When the gas-phase reaction GaMe2(NiPr2) → GaHMe2 + iPrN=CMe2 is calculated with transition-state theory on PBE0-D3(BJ) (remark: not checked against measurements), the log10 of the high-pressure rate constant in s⁻¹ (200 °C) is -1.9, the log10 of the high-pressure rate constant in s⁻¹ (300 °C) is 0.7 and the log10 of the high-pressure rate constant in s⁻¹ (400 °C) is 2.6.